{"formula": "trigonal SnRh2Th3Sb2", "sg": "P3m1", "xc": "r²SCAN", "shear modulus [GPa]": 41, "Young's modulus [GPa]": 108}
{"formula": "cubic PdY", "sg": "Pm-3m", "xc": "r²SCAN", "shear modulus [GPa]": 33, "Young's modulus [GPa]": 90}